Simulation summary

cubic lanthanum sesquicarbide [I-43d]
functional: PBE
density of states within about 0.4 eV of the Fermi level: 0.663 states/eV per atom